| compound | symmetry | system | functional | remark | result |
|---|---|---|---|---|---|
| Cs3Rb3Au2Br4 | C2/m | - | PBEsol | - | polycrystalline transverse sound velocity 1.141 km s⁻¹; Debye temperature from elastic constants 108.1 K |
| Ga2 N4 Sn1 Zn1 | I-42m, tetragonal | - | DD-r²SCANH+SOC | - | calculated bandgap 2.15 eV |
| Al5 As1 In1 Sb5 | P3m1, trigonal | at 1.5 gigapascals | MS1 | - | volume 28.9 Å³/atom |
| HgZn3S2Te2 | P3m1 | - | LDA | - | volume 24.2 Å³/atom |
| Au1 Hf1 In1 Nb3 | P1, triclinic | - | rMS-RPBEl | doubtful: it includes the strain energy of another functional's geometry | E_form -0.16 eV/atom |
| K2 Li1 Sb1 | R3m, rhombohedral | - | WC | - | E_form -0.45 eV/atom |
| Al3 Cu2 | I4/mmm, tetragonal | - | PBEsol | - | c-axis resistivity–mean free path product 7.705 10⁻¹⁶ Ω m² |
| Au1 Ti1 Zn2 | P4/mmm, tetragonal | - | PBEsol | - | elastic stiffness constant C13 109.6 GPa; elastic stiffness constant C33 159.6 GPa; elastic stiffness constant C44 71.23 GPa; VRH Poisson's ratio 0.356 |
| Cd2AgZn | P4mm | - | r²SCAN+SOC | - | electronic density of states near the Fermi level (within about 0.2 eV) 0.272 states/eV per atom; Fermi-surface average of vF 11.48 10⁵ m/s |
| Co1 Hf4 Pd1 | P4/mmm, tetragonal | - | PBEsol | - | electronic density of states near the Fermi level (within about 0.2 eV) 0.843 states/eV per atom; degree of spin polarisation around EF -9.62 %; maximum site-projected spin moment 0.560 μB |
| NaPrSe2 | R-3m | - | PET-OMat-S (machine-learned potential) | - | volume 28.3 Å³/atom |
| Hf1 Pd1 Te4 | P-3m1, trigonal | - | OFR2 | - | electronic density of states near the Fermi level (within about 0.2 eV) 0.283 states/eV per atom |
| Cu1 Ir1 Rh1 Si1 | F-43m, cubic | - | HSE06 | without LO-TO splitting | ω_max(Γ) 269 1/cm |
| NbIrGe | P-6m2 | - | vdW-DF-cx | - | electronic density of states near the Fermi level (within about 0.2 eV) 0.328 states/eV per atom; Fermi-surface average of vF 4.273 10⁵ m/s |
| Ca1 F1 H2 Rb1 | P4/mmm, tetragonal | - | LDA | - | volume 16.7 Å³/atom |
| Pb2BiInS5 | Cmc21 | on the lattice of Ba2BiInS5 | r²SCAN | - | calculated lowest direct band-gap energy E_dir 1.870 eV |
| CdAl4P4Se | R3m | - | PET-OMAD-S (machine-learned potential) | - | Hill shear modulus 37.32 GPa; polycrystalline Young's modulus (Hill) 96.23 GPa; elastic stiffness constant C11 130.9 GPa; elastic stiffness constant C12 51.72 GPa; elastic stiffness constant C13 42.19 GPa; elastic stiffness constant C33 151.4 GPa |
| Bi1 F1 Na2 Sr1 | P4/mmm, tetragonal | - | MS2 | - | volume 24.2 Å³/atom |
| Mo4 Ni3 | P6/mmm, hexagonal | - | PET-OMat-S (machine-learned potential) | without LO-TO splitting | ω_max(Γ) 367 1/cm |
| Ba1 Ca1 O6 Se1 Sr1 | F-43m, cubic | - | HSE06 | - | volume 13.3 Å³/atom |
| Ga4 S1 Se1 Te2 | R3m, rhombohedral | - | r²SCAN+D3(BJ) | - | volume 26.6 Å³/atom |
| Cu4 Mg1 Zr1 | F-43m, cubic | - | r²SCAN+SOC | - | electronic density of states near the Fermi level (within about 0.2 eV) 0.404 states/eV per atom |
| wurtzite AlN | P63mc | -2% uniaxial strain along [0001] | PET-OMAD-S (machine-learned potential) | - | E(ε) − E(0) 4.121 meV/atom; uniaxial stress σ (positive in tension) -5.925 GPa |
| Al1 Ir2 Nb1 | Fm-3m, cubic | - | WC | - | electronic density of states near the Fermi level (within about 0.2 eV) 1.442 states/eV per atom; Fermi-surface average of vF 2.301 10⁵ m/s |